{"formula": "yttrium gallium hydride YGaH₆", "sg": "Fm3̄m", "xc": "AK13", "ε_∞ (isotropic average)": 3.198, "static refractive index n(0) averaged over directions": 1.788, "n_e − n_o": 0.000}
{"formula": "Li₂HgSnS₂Te₂", "sg": "C2", "xc": "HSE06", "remark": "doubtful: it includes the strain energy of another functional's geometry", "energy difference ΔE with respect to the Fmm2 ordered configuration [meV atom⁻¹]": -12.03}